First-principles data

compound	space group	case	functional	remark	ΔE_f [eV]
monoclinic Ba2NbN3	No. 15	neutral N vacancy (site 2 of 4), 24-atom supercell, referenced to the pure elements	DFT-HSE06	doubtful: it includes the strain energy of another functional's geometry	3.49
BaMg2AgIn	I4mm	neutral O interstitial, 45-atom cell, from the pure elements	DFT-r2SCAN	-	-3.65
Sc5Bi4Te	I4/m	neutral Bi vacancy, 30-atom cell, from the pure elements	N12	doubtful: it includes the strain energy of another functional's geometry	2.84
VB3	C2/m	neutral B vacancy (3-fold site), 24-atom cell, V-rich	DFT-HSE06	doubtful: it includes the strain energy of another functional's geometry	1.95
rhombohedral BaSrRhGe	No. 160	neutral N interstitial defect, 28-atom supercell, referenced to the pure elements	PET-OMAD-S (machine-learned potential)	-	0.36
Pt3Pd2Zn4	P-3m1	neutral Zn vacancy (next to 3 Pd, 4 Pt and 1 Zn), 36-atom cell, from the pure elements	DFT (LDA)	doubtful: it includes the strain energy of another functional's geometry	2.74
Hf2Pd9Sn	P4/mmm	neutral Hf vacancy, 24-atom cell, from the pure elements	DFT-r2SCAN	-	4.83
NiAuIn4	P4/mmm	neutral In vacancy, 24-atom cell, from the pure elements	DFT-HSE06	doubtful: it includes the strain energy of another functional's geometry	1.45
trigonal InSbCl6	No. 149	neutral O interstitial defect, 24-atom supercell, referenced to the pure elements	r2SCAN+D3(BJ)-ATM	doubtful: it includes the strain energy of another functional's geometry	0.59
tetragonal InGaAl2P4	No. 115	neutral In vacancy, 32-atom supercell, referenced to the pure elements	SevenNet-l3i5 (machine-learned potential)	-	3.47
PtPdTe3Se	-	neutral Se vacancy in a sheet, 24-atom cell, from the pure elements	DFT-r2SCAN	doubtful: it includes the strain energy of another functional's geometry	0.57
rhombohedral Te2Se	No. 160	neutral Te vacancy (6-fold site), in the tellurium-rich limit, using a cell of 48 atoms	HSE06+D3(BJ)	doubtful: it includes the strain energy of another functional's geometry	0.91
tetragonal TiRu6Al5	No. 139	neutral Ru vacancy (next to 6 Al and 2 Ti), 24-atom supercell, referenced to the pure elements	PET-MAD-S 1.6 (machine-learned potential)	-	1.65
Sc3RuPd2	P4/mmm	neutral Ru vacancy, 24-atom cell, from the pure elements	DFT-r2SCAN	-	1.91
Fe6GaGe	P-6m2	neutral N interstitial, 24-atom cell, from the pure elements	DFT-PBEsol	-	-0.51
tetragonal Y2IrRh3Ge4	No. 115	neutral Ir interstitial, 30-atom supercell, referenced to the pure elements	LAK	doubtful: it includes the strain energy of another functional's geometry	2.72
rhombohedral Zr2TiMoC4	No. 160	neutral Zr vacancy (site 2 of 2), 32-atom supercell, referenced to the pure elements	DFT-HSE06	doubtful: it includes the strain energy of another functional's geometry	8.42
rhombohedral MgZn3SeTe3	No. 160	neutral Se-on-Te antisite (site 3 of 3), 32-atom supercell, referenced to the pure elements	DFT-HSE06	doubtful: it includes the strain energy of another functional's geometry	-0.47
tetragonal CdHg6ZnSe8	No. 111	neutral Hg-on-Se antisite (next to 3 Hg and 1 Zn), 32-atom supercell, referenced to the pure elements	PET-OMat-S (machine-learned potential)	-	1.58
tetragonal Sn3Ge7	No. 119	neutral Ge vacancy (site 4 of 4), in the germanium-rich limit, using a cell of 30 atoms	DFT-r2SCAN	-	0.90
hexagonal Sc3GaO	No. 194	neutral Sc vacancy, 30-atom supercell, referenced to the pure elements	DFT-HSE06	doubtful: it includes the strain energy of another functional's geometry	0.84
BeO	P63/m	neutral Be interstitial, 36-atom cell, Be-rich	mBEEF	-	2.99
rhombohedral PtAl4Si	No. 166	neutral Pt vacancy, 24-atom supercell, referenced to the pure elements	DFT-PBEsol	-	4.04
monoclinic Hf3Cu2Zn9	No. 12	neutral Zn-on-Hf antisite (18-fold site), 28-atom supercell, referenced to the pure elements	MACE-MPA-0 (machine-learned potential)	-	0.77